- InBNP [R3m, #160]: HSE06 calculated band gap 0.92 eV